We ran HISS on the (10-11) surface of YSi2 (P6/mmm) (13.1 Å film) and found that its work function is 4.08 eV. In the lab, YSi2 (phase not stated) shows a work function of 3.2 eV (thermionic emission).
When the (001) surface of VIr2Al8 (Immm) (11.1 Å film) is calculated with LDA, the work function is 4.58 eV.